Computed values

NiPtAgCuTi₄ (space group Pmm2, #25) by r2SCAN => mean density of states in a window of roughly ±0.2 eV centred on EF 0.935 states/eV per atom, near-EF spin polarization 4.24 %, largest atomic spin magnetic moment 0.807 Bohr magnetons
VMoNi8 (space group P4/m) by AM05 => mean density of states in a window of roughly ±0.2 eV centred on EF 1.180 states/eV per atom
ScB₂C (space group Pmma, #51) by PBEsol => D_calc 3.435 g/cm^3, mean distance to the closest neighbouring atom 1.691 Å, a-axis lattice constant 5.866 Å, unit-cell edge length b 3.178 Å, cell length c 4.077 Å, average distance from the Sc site to its 16 nearest neighbors 2.606 Å
LiMn₃O₆ (space group C2/m, #12) by r2SCAN => magnetic moment per atom 1.0 μ_B/atom